| compound | symmetry | system | lab value | theory | remark | result |
|---|---|---|---|---|---|---|
| Nb3VSn2 | Amm2, no. 38 | at the lattice parameters of HfNb3Sn2 | - | r2SCAN | without LO-TO splitting | highest-frequency Γ mode without LO–TO splitting 205 cm-1 |
| Lu2PdAg | P4/mmm, no. 123 | +1.5% [110] uniaxial strain | - | r2SCAN | - | min. optical phonon freq. at Γ (imag. as negative) 63.77 cm-1 |
| TaRuFeZn | F-43m, no. 216 | - | - | SevenNet-l3i5 (machine-learned potential) | - | mean atomic volume 14.1 Å^3/atom |
| RbNaPH | P3m1 | on the lattice of KNaPH | - | LDA | - | theoretical band gap 1.38 eV |
| InGa2P3 | I-4m2, no. 119 | at 4 GPa | - | PET-MAD-S 1.6 (machine-learned potential) | - | min. optical phonon freq. at Γ (imag. as negative) 71.85 cm-1; directionally averaged lattice thermal conductivity κ_L at 300 K 52.20 W/(m K); lattice thermal conductivity perpendicular to the c axis at 300 K 59.72 W/(m K); isotopically pure lattice thermal conductivity κ_pure at 300 K, averaged over x, y and z 54.98 W/(m K) |
| ordered Cd0.25Zn0.75Se0.25Te0.75 | R3m, no. 160 | at 4 GPa | - | r2SCAN | - | min. optical phonon freq. at Γ (imag. as negative) 26.64 cm-1; average ε_∞ 7.421; n_∞ (orientational average) 2.724 |
| ordered ZnS0.5Se0.25Te0.25 | Cm, no. 8 | - | - | r2SCAN | - | min. optical phonon freq. at Γ (imag. as negative) 50.97 cm-1; average ε_∞ 6.261; n_∞ (orientational average) 2.502 |
| Nb8Mn | I4/mmm, no. 139 | - | - | rev-vdW-DF2 | - | electronic density of states near the Fermi level (within about 0.2 eV) 1.186 states/eV per atom |
| InAl2P2Bi | P3m1, no. 156 | - | - | HSE06 | doubtful | electronic density of states near the Fermi level (within about 0.2 eV) 0.254 states/eV per atom |
| Li3Tl | Fm-3m, no. 225 | at 4.5 GPa | - | HSE06 | - | min. optical phonon freq. at Γ (imag. as negative) 226.5 cm-1 |
| HgZn3STe3 | P3m1 | +0.8% biaxial strain in the (10-10) plane | - | MACE-MPA-0 (machine-learned potential) | - | strain energy per atom 0.817 meV atom⁻¹; ⟨σ_∥⟩ (tension positive) 0.561 GPa |
| AgCuCdSiTe4 | I-4, no. 82 | - | - | SevenNet-l3i5 (machine-learned potential) | - | stiffness matrix element C44 19.99 GPa; polycrystalline Poisson's ratio ν (Hill average) 0.339; polycrystalline longitudinal sound velocity 3.258 km s⁻¹; polycrystalline transverse sound velocity 1.608 km s⁻¹; θ_D from the mean sound velocity 172.2 K |
| Ti2V2Pt | I4/mmm, no. 139 | - | - | PBEsol | - | min. optical phonon freq. at Γ (imag. as negative) 119.1 cm-1; ρ_ph(300 K) in the ab plane 29.16 μΩ·cm; phonon contribution to the c-axis resistivity at 300 K 69.36 μΩ·cm; electron-phonon coupling strength λ 0.612; electronic mean free path at T = 300 K 2.862 nm |
| Y2VIr3 | R-3m, no. 166 | - | - | PET-OMat-S (machine-learned potential) | - | formation energy per atom -0.79 eV per atom |
| SrZnCuGe2 | I-4m2, no. 119 | - | - | PBEsol | - | bulk resistivity at room temperature 16.5 μΩ·cm |
| Sc3FeRh2 | P4/mmm | - | - | r2SCAN | doubtful | incompressibility 115 GPa |
| Ba2LuPO6 | Fm-3m | +1.6% biaxial strain in the (001) plane, other dimensions held | - | PBEsol | without LO-TO splitting | highest-frequency Γ mode without LO–TO splitting 718 cm-1 |
| RuO2 | P42/mnm | - | highest zone-centre phonon = 716 cm⁻¹ (rutile, single crystal, B2g, highest of Raman-active modes only, Raman scattering) | GFN1-xTB (tight binding) | without LO-TO splitting | highest-frequency Γ mode without LO–TO splitting 532 cm-1 |
| ordered AgIn0.5Al0.5Se0.5S1.5 | P1, no. 1 | - | - | PET-OMat-S (machine-learned potential) | - | incompressibility 54 GPa |
| Co2PtNiAlSi | I212121 | - | - | r2SCAN | - | min. optical phonon freq. at Γ (imag. as negative) 94.48 cm-1 |
| Ba3Mg3SbAs2H3 | R3, no. 146 | - | - | PBEsol | - | static ε_r 15.6 |
| HfNb3N4 | I4/mmm, no. 139 | - | - | r2SCAN | - | formation energy per atom -1.31 eV per atom |
| CuSiP2 | P-4m2, no. 115 | - | - | PBEsol | - | min. optical phonon freq. at Γ (imag. as negative) 130.2 cm-1; ρ_ph(300 K) in the ab plane 23.38 μΩ·cm; phonon contribution to the c-axis resistivity at 300 K 52.47 μΩ·cm; electron-phonon coupling strength λ 0.357; electronic mean free path at T = 300 K 7.559 nm |
| HfOs4Pt | F-43m | - | - | LAK | - | electronic density of states near the Fermi level (within about 0.2 eV) 1.433 states/eV per atom |